formula  space group  case  theory  remark  result  measured
rhombohedral GeTi3O8  R3m, #160  +3.6% biaxial strain in the (0001) plane, other dimensions held  PBEsol  doubtful  hole effective mass (harmonic mean over directions) 1.573 m₀  -
hexagonal SiO2  P6322, #182  +1.2% biaxial strain in the (0001) plane  revPBE  -  electron effective mass m* 2.94 m₀  SiO2 (amorphous): electron mass 0.5 m_e (film, tunnelling effective mass, thermally grown thin oxide, Fowler-Nordheim tunnelling)